Simulation summary

According to harmonic transition-state theory on r2SCAN+rVV10//rev-vdW-DF2, Ti(NH3)Br4* → Ti(HBr)(NH2)Br3* on N/Ti-terminated TiN(100) (remark: the same calculation in rev-vdW-DF2 missed its lab check on barriers; a bond is so stretched that an adsorbate may be little more than its pieces; further bonds break past the saddle) has a 300 °C reverse rate constant, log10(k/s⁻¹) of 10.5.

According to HSE06 ΔSCF on r2SCAN geometries, a Mg–H defect pair (Mg_{Si}–H_{i}) in beta-Si3N4 (charge -1, atom: N with 2 Si at 1.65 Å and 1 Mg at 1.91 Å, 1.9 Å from the defect) (remark: such values missed their lab check) has a N 1s core-level shift relative to the same site in the perfect crystal of -2.21 eV and a ΔEB(N 1s) relative to the perfect-crystal N site average of -2.10 eV.

At the transition-state theory on ωB97M-V//PBE0-D3(BJ) level, the gas-phase reaction Si(NHMe)(OMe)3 → SiH(OMe)3 + HN=CH2 (remark: not checked against measurements) shows a log10(k∞/s⁻¹) at 200 °C of -24.8, a log10(k∞/s⁻¹) at 300 °C of -18.3 and a log10(k∞/s⁻¹) at 400 °C of -13.7.

At the LAK on r2SCAN geometries level, a Zn atom (bonded to 4 O at 1.88 to 1.99 Å) in non-crystalline Ga-Zn oxide of metal composition Ga:Zn = 1:2 (defect-free, quenched sample 2) (remark: such values missed their lab check; a learned potential made the glass) shows a C_Q(⁶⁷Zn) of 27.3 MHz.

According to PBE0-D3(BJ)//ωB97X-D3(BJ), the reaction HCHO(g) → HCO(g) + H(g) (remark: not checked against measurements) has a bond strength (BDE, 0 K) of 3.61 eV.

According to LDA, Ga-Y co-doped wurtzite AlN with 4.17% Ga and 4.17% Y on the cation sites (stress-free, one quasi-random Al44Ga2Y2N48 cell, single domain) (remark: not checked against measurements) has a stiffness coefficient C11 of 368 GPa, a stiffness coefficient C12 of 144 GPa, a stiffness coefficient C13 of 117 GPa, a stiffness coefficient C33 of 345 GPa and a stiffness coefficient C44 of 107 GPa.

According to LAK on r2SCAN geometries, an In atom (with a share of the trapped electrons; neighbours O at 2.10, 2.19 and 2.23 Å; nearest metal Zn at 2.65 Å; 2.6 Å from the defect) at interstitial H (charge -1; as a hydroxyl; nearest metals Ga at 2.4 Å, In at 2.6 Å, In at 2.6 Å, Zn at 3.0 Å and Ga at 3.2 Å) in amorphous InGaZnO4 (cooled at 270 K/ps) (remark: such values missed their lab check, which had only other elements; a learned potential made the glass; it may ionize in a larger cell; metals trap two of the electrons, and in HSE06 such forms are almost never as stable as charge +1; includes a lasting rearrangement of the glass) has a QCC C_Q for In-115 of 289 MHz and an asymmetry ηQ of the quadrupole coupling tensor of 0.73.

According to HSE06 on r2SCAN+rVV10 geometries, Zn/V co-doped zinc-blende AlN (8.33% Zn and 4.17% V, as fractions of cation sites) (stress-free, one quasi-random Al42Zn4V2N48 cell) (remark: this method missed its lab check) has a calculated band gap Eg (counting any defect levels) of 1.47 eV.

At the a collision-limit estimate on CCSD(T)//PBE0-D3(BJ) level, the gas-phase reaction MoCl4(NMe2) → MoCl4 + NMe2 (remark: not checked against measurements) shows an upper-limit estimate of log10(k∞ / s⁻¹) at T = 200 °C of -2.6, an upper-limit estimate of log10(k∞ / s⁻¹) at T = 300 °C of 1.0 and an upper-limit estimate of log10(k∞ / s⁻¹) at T = 400 °C of 3.6.

At the ωB97M-V with measured sublimation enthalpies level, the reaction Ir(EtCp)(chd)(g) + 3/2 HCHO(g) → Ir(s) + C6H6(g) + 7/2 C2H4(g) + 3/2 CO(g) (chd: 1,3-cyclohexadiene) (remark: this method missed its lab check) shows a 298 K reaction enthalpy of 0.72 eV.

At the rev-vdW-DF2 level, Al(C2H5)3/θ-CuAl2(001) (Al termination, C2H5 precoverage 6.2 nm⁻²) (1.46 nm² cell) (remark: this method missed its lab check on clean surfaces; the surface itself rearranges) shows an energy of adsorption (negative = exothermic) of -0.62 eV.

At the r2SCAN ΔSCF level, an O atom (neighbours Ga at 1.80 Å (which has 4 O), Zn at 1.91 Å (4 O), Zn at 1.94 Å (4 O); 3.54 Å from the defect) at an O vacancy (charge +2; the missing O was bonded to 1 In and 3 Zn; nearest metals Zn at 1.8 Å, Zn at 2.7 Å, In at 3.1 Å, Zn at 3.5 Å and Ga at 3.6 Å) in non-crystalline In–Ga–Zn oxide with [In]:[Ga]:[Zn] = 2:1:2 (remark: not checked against measurements; a learned potential made the glass; includes a lasting rearrangement of the glass; without the cell's charged background, about 0.2 eV higher per unit of positive charge) shows an O 1s XPS binding energy shift vs. the mean over O atoms in the defect-free film of -0.07 eV.